MoPt3Cu2 in No. 123 / DFT-PBEsol / volume per atom: 13.8 A^3/atom
HfAuZn4 in No. 191 / DFT-PBEsol / C33: 206.8 GPa / C44: 31.73 GPa / ν_H: 0.325 / longitudinal sound velocity v_l (polycrystalline): 4.095 km/s / polycrystalline shear wave velocity: 2.084 km/s / elastic Debye temperature θ_D: 279.2 K
NbMo4Cr in No. 123 / MACE-MPA-0 (machine-learned potential) / heat of formation: -0.01 eV per atom
Cs2MgBrCl3 in No. 71 / DFT (r2SCAN) / polycrystalline shear wave velocity: 1.558 km/s / elastic Debye temperature θ_D: 161.5 K